First-principles data

Calculations on N on Te's site in alpha-GeTe (R3m) with DD-RSH-CAM yield a nearest-neighbor N-Ge distance (charge state -3) of 1.91 Å and a displacement of N from the lattice site in charge state -3 of 1.21 Å.